Simulation summary

With HSE, we obtain for Al3NbO7 in Cmcm a V/N of 12.4 Å3/atom.
With LDA, we obtain for InSbSSe2 in P3m1 a V/N of 24.1 Å3/atom.
Calculations on Li2InGaSe4 in I-4 with B3LYP yield a V/N of 25.9 Å3/atom.
With HSE, we obtain for ScSbSe in P4/nmm a V/N of 23.9 Å3/atom.
With LDA, we obtain for Sr2AgAuO4 in C2/m (+1% biaxial strain in the (100) plane) a V/N of 15.0 Å3/atom.
Calculations on Ca3MgCdAl in I4/mmm with mBEEF yield a V/N of 28.6 Å3/atom.
Calculations on Sc2ZrGaC in P4/mmm with r²SCAN yield a V/N of 17.8 Å3/atom.
Calculations on Ga2AlPAs2 in P3m1 with r²SCAN yield a V/N of 21.9 Å3/atom.